Task: estimate the r2SCAN+D4 result for Sr2Ca [I4/mmm].
Answer: mean atomic volume 51 Å³ per atom

Q: What does r2SCAN meta-GGA give for a neutral Nb monovacancy (site 1 of 4) in Hf2Nb4CN5 [#156] (48 atoms/cell)?
A: The electronic density of states near the Fermi level (within about 0.4 eV) is 0.274 states/eV per atom.

Q: What does r2SCAN meta-GGA give for Hf substituting for Sc in ScCu2Al3 [P6/mmm] (11.1% Hf)?
A: The electronic density of states near the Fermi level (within about 0.4 eV) is 0.288 states/eV per atom.

Q: What does HSE06 hybrid DFT give for neutral interstitial B in Sr3Zn8Ga3 [#12] (28-atom supercell, elemental reference states) (remark: doubtful: it includes the strain energy of another functional's geometry)?
A: The formation energy is 0.9 eV.

Task: estimate the r2SCAN+D3(BJ) result for a nanosheet of KOsOBr4 [#12] (1 ML) (remark: doubtful).
Answer: electronic density of states near the Fermi level (within about 0.2 eV) 0.820 states/eV per atom, largest atomic spin magnetic moment 0.000 Bohr magnetons and degree of spin polarisation around E_F -43.50 %

Task: estimate the GGA-PBEsol result for a neutral As vacancy in Ga4PAs2Sb [Amm2] (32-atom cell, from the pure elements).
Answer: formation energy 2.3 eV

Q: What does MACE-MPA-0 (machine-learned potential) give for the Zr2Ta3Ir(10-10) surface [#194] (4.8 Å slab)?
A: The specific surface energy is 1.9 J/m².

Task: estimate the r2SCAN meta-GGA result for a Sn atom occupying a Si lattice site in Bi2Si2O7 [#12] (1 out of 6).
Answer: substitutional energy 4.9 eV

Q: What does GGA-PBEsol give for an Er atom occupying a Ca lattice site in orthorhombic perovskite calcium zirconate (1 out of 8)?
A: The unit-cell parameter a is 5.749 Å, the lattice parameter b is 7.974 Å, the unit-cell edge length c is 5.551 Å, the average distance from the dopant site to its 8 nearest neighbors is 2.515 Å and the per-atom volume change ΔV/V_0 is 0.081 %.

Q: What does HISS give for the alpha-cristobalite silica(101) surface (8.2 Å slab)?
A: The ionisation energy is 10.7 eV.
When SiO2 (amorphous) is measured, the ionisation energy is 9.4 eV.

Task: estimate the GGA-PBEsol result for a Se atom occupying a S lattice site (site 2 of 3) in HfSnS3Te [#156] (1 out of 12) (remark: doubtful).
Answer: electronic density of states near the Fermi level (within about 0.4 eV) 0.278 states/eV per atom

Q: What does EV93 give for the (11-20) surface of Zr4ZnGaC2 [P-6m2] (4.9 Å film)?
A: The electronic density of states near the Fermi level (within about 0.2 eV) is 0.884 states/eV per atom.

Q: What does GGA-PBEsol give for Hf3Mn2Ir [P4/mmm]?
A: The unit-cell parameter a is 3.154 Å, the unit-cell edge length c is 9.508 Å, the mass density is 14.70 g cm⁻³, the nearest-neighbor distance averaged over all atoms is 2.708 Å and the separation of the closest pair of atoms is 2.679 Å.

Q: What does DFT-LDA give for a neutral Pt monovacancy in Ta2PtAl3 [#166] (24 atoms/cell)?
A: The electronic density of states near the Fermi level (within about 0.4 eV) is 0.531 states/eV per atom.

Task: estimate the GGA-PBEsol result for the (001) surface of In2S2Se [C2/c] (8.9 Å film).
Answer: calculated band gap E_g 1.6 eV

Q: What does GGA-PBEsol give for Rb6Tl3AsP2 [C2]?
A: The directionally averaged hole effective mass (harmonic mean) is 0.538 m_e, the isotropic shear modulus μ (Hill approximation) is 7.14 GPa, the Hill-averaged Young's modulus is 18.67 GPa, the highest Γ-point phonon frequency of the simulation cell is 235.8 1/cm, the mixing enthalpy with respect to Amm2 Rb2TlAs and Amm2 Rb2TlP is 0.225 meV per atom and the ν_VRH is 0.308.

Task: estimate the GGA-PBEsol result for V4WIr5 [#123].
Answer: electronic density of states near the Fermi level (within about 0.2 eV) 0.959 states/eV per atom, isotropic shear modulus μ (Hill approximation) 144.6 GPa, Hill-averaged Young's modulus 375.8 GPa, elastic stiffness coefficient c11 579.9 GPa, elastic stiffness coefficient c12 116.1 GPa and elastic stiffness coefficient c13 241.3 GPa

Q: What does DFT-LDA give for Sn2Ge3C [#44]?
A: The K_0 is 75 GPa.

Q: What does OFR2 give for CrTa2NbC4 [#160]?
A: The electronic density of states near the Fermi level (within about 0.4 eV) is 0.356 states/eV per atom, the degree of spin polarisation around E_F is 5.87 % and the largest atomic spin magnetic moment is 2.197 Bohr magnetons.

Task: estimate the HSE12s result for the (001) surface of GeTe2 [C2/c] (20.1 Å film).
Answer: calculated direct gap E_g,dir 1.005 eV

Q: What does r2SCAN meta-GGA give for a neutral Sn monovacancy in Y4CSn2 [#139] (35 atoms/cell)?
A: The calculated highest occupied to lowest unoccupied eigenvalue gap is 0.000 eV.

Q: What does Stillinger-Weber (force field) give for the ordered Hg0.5Zn0.5S(010) surface [#26] (13.8 Å slab)?
A: The specific surface energy is 0.6 J/m².

Q: What does PBEsol+D3 give for Ba2CaB2S6 [#12] (remark: doubtful)?
A: The directionally averaged hole effective mass (harmonic mean) is 0.640 m_e.

Q: What does HSE06 hybrid DFT give for the (001) surface of KTiPSe5 [C2/m] (13.1 Å film)?
A: The ionisation energy is 6.1 eV.